DFT results

1T-HfTe2 by r2SCAN+rVV10 → net magnetization 0.00 Bohr magnetons per atom
monoclinic FLi7N2 (C2) by HSE06 → net magnetization 0.00 Bohr magnetons per atom
triclinic Cl9Hf2I5Mo2 (P1) by r2SCAN+U → net magnetization 0.00 Bohr magnetons per atom
rhombohedral AsGe2Te (R-3m) by r2SCAN+rVV10 → net magnetization 0.00 Bohr magnetons per atom
orthorhombic YScAl3 intermetallic (Pmmn) by r²SCAN → net magnetization 0.00 Bohr magnetons per atom
InSnSe2 (R3m) by vdW-DF-cx → net magnetization 0.00 Bohr magnetons per atom
cubic Li3TbHg4 intermetallic (Im-3m) by r²SCAN (remark: 4f moments left out) → net magnetization 0.00 Bohr magnetons per atom
CsTiCl3 (P63/mmc) by r2SCAN+U+rVV10 (remark: the magnetic order is undecided) → net magnetization 0.00 Bohr magnetons per atom